{"compound": "BiNa3Se3", "space_group": "P2_13, no. 198", "system": "at 2 GPa", "method": "PBE+D3(BJ)", "hole effective mass (harmonic mean over directions) [m_e]": 1.194}